Calculated properties

[DFT (r2SCAN)] Pt2In3 in P-3m1: plasma energy = 5.4 eV, root mean square Fermi speed = 1.05 ×10⁶ m/s, states of both spins at Fermi level = 0.20 per eV per atom, electron phonon coupling lambda = 0.22, transport electron phonon coupling = 0.23, phonon energy below which half of the transport coupling lies = 8.9 meV
[DFT (r2SCAN)] La2RhSi3 in P6/mmm: plasma energy = 2.7 eV, root mean square Fermi speed = 0.43 ×10⁶ m/s, states of both spins at Fermi level = 0.32 per eV per atom, electron phonon coupling lambda = 0.30, transport electron phonon coupling = 0.27, phonon energy below which half of the transport coupling lies = 16 meV
[DFT-PBEsol] MnIr5 in P2/m: plasma energy (carriers by spin, each) = 4.3 eV, states at Fermi level (carriers by spin, each) = 0.39 per eV per atom, electron phonon coupling lambda (carriers by spin, each) = 0.41, transport electron phonon coupling (carriers by spin, each) = 0.43
[DFT (r2SCAN)] Ni3Sn-type Ti3In: plasma energy = 2.2 eV, root mean square Fermi speed = 0.23 ×10⁶ m/s, coupling weighted logarithmic mean phonon energy = 19 meV, coupling weighted root mean square phonon energy = 22 meV, lambda times mean square phonon energy = 150 meV², phonon energy below which half of lambda lies = 21 meV